First-principles data

Task: estimate the RPBE result for AlTi₂N (P6₃/mmc, No. 194) (MAX-phase structure, in tension along [10-10], other stresses relaxed).
Answer: tensile Cauchy stress σ at a strain of 30% 21.6 GPa and tensile Cauchy stress σ at a strain of 32.5% 21.1 GPa

Q: What does rev-vdW-DF2 give for gaseous Re(Et)O3 (from the crystal with space group P21/c, 4 formula units per primitive cell)?
A: The dipole moment μ is 3.69 D, the lowest harmonic vibrational frequency is 77 cm^-1, the mean distance between bonded rhenium and oxygen atoms is 1.727 Å and the mean distance between bonded rhenium and carbon atoms is 2.083 Å.